Computed values

Task: estimate the r2SCAN result for an isolated Os impurity in Co₆GeSi (space group #123).
Answer: change of volume by one atom of Os 6.1 Å³